Calculated properties

Compound & System & Method & Remark & Isotropic ⁷³Ge hyperfine coupling a [MHz] & Axial ⁷³Ge hyperfine coupling b (A∥ = a + 2b) [MHz] \\
\hline
rutile germanium(IV) oxide & point defect Cd$_\text{Ge}$, charge -1, spin 1/2, about D2h symmetry, nucleus: Ge with 6 O at 1.83 to 1.93 Å, 2.92 Å from the atom with the most spin, mean of 2 alike & r2SCAN on HSE06 geometries & the isotropic part lacks core polarization & 9.71 & -0.13 \\
germanium (Ge) & point defect Pt$_\text{Ge}$, at the measured lattice, charge +1, spin 1/2, about C3v symmetry, nucleus: Ge with 4 Ge at 2.45 Å, 7.97 Å from the atom with the most spin, mean of 3 alike & DD-PBE0 on HSE06 geometries & sensitive to the k-mesh; rough, as it's sensitive to the k-mesh; the isotropic part lacks core polarization & -8.39 & -0.55 \\